With r2SCAN+rVV10, we obtain for a C atom (in a molecule with no bond to the surface; bonded to H and 2 N) of intact adsorbed imidazole on amorphous SiO2 with 4.1 OH per nm² (coverage 0.69 per nm²) (remark: one small patch, and a learned potential made the glass; the surface is metastable, as it has a lower form) a bond length C-H of 1.08 Å, a shortest bond length C-N of 1.32 Å, a longest bond length C-N of 1.35 Å and a height above the adsorbate-free surface's top heavy atom of -0.7 Å.